Computed values

[HSE06] chalcopyrite copper aluminum disulfide, Al-site Fe, 1 in every 8 substituted (remark: doubtful): calculated maximum gap around the Fermi energy = 1.549 eV [experiment: undoped CuAlS2 (chalcopyrite, I-42d): band gap 3.5 eV (direct)]
[HSE06] Pt₅Cu₃ (#166), neutral missing Pt atom (site 2 of 3), Cu-rich case, periodic cell with 32 atoms (remark: doubtful: it includes the strain energy of another functional's geometry): formation energy E_f = 1.23 eV
[r2SCAN] CaAuSb (#186), (101̄0)-oriented surface, t_film = 8.1 Å: IP = 4.32 eV
[PBEsol] Ca₂Cu₄SiGe (#164), (101̄0)-oriented surface, t_film = 7.1 Å: DOS within ~0.2 eV of E_F = 0.348 states/eV per atom
[HSE06] TaSn2S4Se2, Cl substituting for S (next to 3 Sn) in a sheet, 1 in 12 (remark: doubtful: it includes the strain energy of another functional's geometry): substitutional energy = -0.45 eV
[r2SCAN] Ta₂Fe₃Co (#166), neutral Ta on the Fe site, simulation box of 24 atoms: average displacement of first-nearest-neighbor atoms away from the defect site = 0.062 Å, maximum atomic displacement in the host lattice = 0.065 Å
[MACE-MPA-0 (machine-learned potential)] SrMgPdAg (#160), Pd-site Pt, 1 in every 8 substituted: substitutional energy = -0.39 eV
[r2SCAN] ZrWC2 (P3), V substituting for Zr (6-fold site), 1 in 9: substitutional energy = 0.64 eV
[PBEsol] MgLuAlO₄ (#160) (remark: doubtful): m_h* (harmonic average over directions) = 1.898 m₀
[r2SCAN] CaSn₂Te₃ (#164), (112̄0)-oriented surface, t_film = 4.5 Å: IP = 5.14 eV
[PBEsol] Co₂Pd₂Ni₅, (100)-oriented film, thickness ≈ 10 Å, indices referred to the ordered cell: work function = 4.56 eV
[vdW-DF-cx] SrMgAg (#62): ΔE_f = -0.28 eV atom⁻¹